DFT results

When the point defect Ag_C in diamond (C) (charge 0, spin 3/2, about Td symmetry, nucleus: Ag with 12 C at 1.90 to 2.58 Å, part of the defect and with the most spin) is calculated with HSE06 (remark: transition-metal guests' couplings missed their lab check; the orbital term is left out, and may be large), the anisotropic ¹⁰⁷Ag hyperfine constant b (A_∥ = a + 2b) is 0.00 MHz.

When the point defect Ag_i in baddeleyite-type HfO2 (charge +2, spin 1/2, about Ci symmetry, nucleus: Ag with 4 O at 2.07 Å and 2 Hf at 2.59 Å, part of the defect and with the most spin) is calculated with r2SCAN on HSE06 geometries (remark: transition-metal guests' couplings missed their lab check; the orbital term is left out, and may be large), the anisotropic ¹⁰⁷Ag hyperfine constant b (A_∥ = a + 2b) is 27.1 MHz.